{"compound": "Sc2PdAg", "space_group": "Fm-3m, No. 225", "method": "r²SCAN", "enthalpy of formation [eV per atom]": -0.6}
{"compound": "InSbTe2", "space_group": "Imma, No. 74", "method": "r²SCAN", "enthalpy of formation [eV per atom]": -0.2}